DFT results

| Crystal | Space group | System | Method | Remark | Result |
|---|---|---|---|---|---|
| monoclinic HfO2 | - | cadmium dopant on a hafnium site, net magnetization 2 μB (q = +2), 1 μB (q = +1) | HISS | the same atoms are lower as another defect; the host also self-traps holes; such values missed their lab check | vertical photoionisation energy for hole release from charge state +2 2.18 eV |
| beta-Ga2O3 | - | carbon dopant on an oxygen site, O site surrounded by 3 Ga atoms averaging 1.87 Å away, m_tot(q = 0) = 0 μB, m_tot(q = -1) = 1 μB | HSE06 | such energies were too low in their lab check | vertical excitation energy from the defect level to the CBM, initial charge state -1 2.22 eV |
| beta-Si3N4 | P63/m | C on Si's site next to interstitial H, net spin 1 μB at charge -2 and 0 μB at charge -3, in a metastable form at charge -2 | HSE06 | one charge is never the lowest (negative U); such energies were too low in their lab check | vertical excitation energy from the defect level to the CBM, initial charge state -3 3.99 eV; E_em for hole capture at q = -3 (vertical, if radiative) 1.78 eV |
| monoclinic ZrO2 | P21/c | Ru on Zr's site, net spin 0 μB at charge -2 and 1 μB at charge -3 | HSE06 | a lower electronic state was found; one charge is never the lowest (negative U); such energies were too low in their lab check | vertical excitation energy from the defect level to the CBM, initial charge state -3 2.69 eV |